At the DFT-r2SCAN level, a neutral copper-on-indium antisite (Cu$_{In}$) in CuInY$_2$ (No. 123) (32-atom cell) shows a mean outward displacement of first-shell atoms from the defect site of -0.112 angstrom and a largest displacement of a host atom of 0.114 angstrom.
According to DFT-PBEsol, a neutral aluminum-on-magnesium antisite (Al$_{Mg}$) in magnesium thioaluminate (MgAl$_2$S$_4$) (No. 62) (28-atom cell) has a mean outward displacement of first-shell atoms from the defect site of -0.065 angstrom and a largest displacement of a host atom of 0.089 angstrom.
According to DFT-r2SCAN, a neutral lithium monovacancy (V$_{Li}$) in CsCl-type HgLi (No. 221) (32-atom cell) has a mean outward displacement of first-shell atoms from the defect site of -0.076 angstrom and a largest displacement of a host atom of 0.076 angstrom.
At the DFT-r2SCAN level, a neutral chlorine monovacancy (V$_{Cl}$) in hexagonal lanthanum chloride (24-atom cell) shows a mean outward displacement of first-shell atoms from the defect site of 0.051 angstrom and a largest displacement of a host atom of 0.141 angstrom.
According to DFT-PBE, a neutral aluminum-on-platinum antisite (Al$_{Pt}$) in B20 AlPt (32-atom cell) has a mean outward displacement of first-shell atoms from the defect site of 0.125 angstrom and a largest displacement of a host atom of 0.142 angstrom.
At the DFT (LDA) level, a neutral iron monovacancy (V$_{Fe}$) in FeMn (No. 221) (32-atom cell) shows a mean outward displacement of first-shell atoms from the defect site of -0.076 angstrom and a largest displacement of a host atom of 0.076 angstrom.
According to DFT-PBE, a neutral cesium monovacancy (V$_{Cs}$) in NiMnCs$_2$I$_6$ (No. 164) (30-atom cell) has a mean outward displacement of first-shell atoms from the defect site of 0.047 angstrom and a largest displacement of a host atom of 0.109 angstrom.
According to DFT-PBE, a neutral Sn-on-Pb antisite in Pb2SnTiO6 (Pm) (30-atom cell) has a mean outward displacement of first-shell atoms from the defect site of 0.032 angstrom and a largest displacement of a host atom of 0.232 angstrom.
According to rev-vdW-DF2, a neutral carbon vacancy (V$_{C}$) in carbon (C) (No. 69) (24-atom cell) has a mean outward displacement of first-shell atoms from the defect site of 0.018 angstrom and a largest displacement of a host atom of 0.058 angstrom.
According to DFT-PBE, a neutral tin monovacancy (V$_{Sn}$) in Sn$_2$GeSiO$_8$ (No. 65) (24-atom cell) has a mean outward displacement of first-shell atoms from the defect site of 0.129 angstrom and a largest displacement of a host atom of 0.379 angstrom.
According to PBE+D3(BJ), a neutral tellurium monovacancy (V$_{Te}$) (site 1 of 2) in Ga$_4$Te$_2$SeS (No. 156) (32-atom cell) has a mean outward displacement of first-shell atoms from the defect site of -0.290 angstrom and a largest displacement of a host atom of 0.307 angstrom.
According to DFT-PBEsol, a neutral Al vacancy (2-fold site) in BaFe2Al9 (P6/mmm) (24-atom cell) has a mean outward displacement of first-shell atoms from the defect site of -0.096 angstrom and a largest displacement of a host atom of 0.096 angstrom.